Compound & Symmetry & System & Functional & Result & measured \\
\hline
CoPO$_{4}$ & I$\bar{4}$ & - & r2SCAN meta-GGA & heat of formation -1.84 eV atom⁻¹ & - \\
Y$_{4}$MnS$_{7}$ & Cm & - & HSE06 hybrid DFT & decrease in HSE06 E$_{g}$ on switching to the FM configuration 0.09 eV; E$_{g}$ (HSE06, FM) 1.73 eV & - \\
Mg$_{5}$Zr & P$\bar{6}$2m & - & r2SCAN meta-GGA & heat of formation 0.13 eV atom⁻¹ & - \\
URh₂GaSi & P4/nmm, No. 129 & - & r2SCAN meta-GGA & crystallographic density D$_{x}$ 10.52 g cm⁻³; decomposition energy (negative if stable) -2 meV atom⁻¹; cohesion energy 5.61 eV atom⁻¹; DOS(E$_{F}$) 0.63 per eV per atom & - \\
LiSr$_{4}$B$_{3}$N$_{6}$ & Im$\bar{3}$m & - & r2SCAN meta-GGA & crystallographic density D$_{x}$ 3.81 g cm⁻³; decomposition energy (negative if stable) -39 meV atom⁻¹; cohesion energy 5.28 eV atom⁻¹ & density = 3.797 g/cm³ (cubic, X-ray density) \\
URuGe & Pnma & - & r2SCAN meta-GGA & maximum atomic magnetic moment μ$_{max}$ 1.65 Bohr magnetons; spontaneous magnetization 0.00 T; unsigned degree of spin polarisation at E$_{F}$ 0.0 %; energy of the lowest non-ferromagnetic order relative to the ferromagnetic state -7 meV per magnetic atom & - \\
RbLaO$_{2}$ & R$\bar{3}$m & - & r2SCAN meta-GGA & G 37 GPa; E-modulus 94 GPa & - \\
FePS$_{3}$ & P$\bar{1}$ & - & r2SCAN+rVV10 & crystallographic density D$_{x}$ 3.16 g cm⁻³; decomposition energy (negative if stable) 9 meV atom⁻¹; cohesion energy 3.96 eV atom⁻¹ & FePS3 (C2/m): density = 3.1 g/cm³ (X-ray density, X-ray diffraction) \\
LiBeF$_{3}$ & Pnma & - & r2SCAN meta-GGA & crystallographic density D$_{x}$ 3.20 g cm⁻³; decomposition energy (negative if stable) 194 meV atom⁻¹; cohesion energy 4.79 eV atom⁻¹ & - \\
K$_{2}$VAsO$_{5}$ & Pma2 & - & r2SCAN meta-GGA & heat of formation -2.13 eV atom⁻¹ & - \\
Cs$_{3}$NiO$_{2}$(O$_{2}$)$_{2}$ & P$\bar{1}$ & - & r2SCAN+U & volume 26.6 Å^3/atom & - \\
KCu$_{3}$O$_{2}$ & R3m & - & HSE06 hybrid DFT & calculated direct band gap 2.52 eV & - \\
Ti$_{4}$Fe$_{2}$Ge$_{3}$ & Amm2 & - & DFT (PBE) & volume 14.9 Å^3/atom & - \\
AlF3 & P6/mmm & - & r2SCAN meta-GGA & G 73.9 GPa; E-modulus 181 GPa & - \\
Li$_{3}$AlP$_{2}$ & I$\bar{4}$2d & without spin polarization & DFT (PBE) & volume 16.2 Å^3/atom & - \\
Cs$_{2}$Zn$_{3}$As$_{3}$ & P$\bar{6}$2m & - & DFT (PBE) & heat of formation -0.29 eV atom⁻¹ & - \\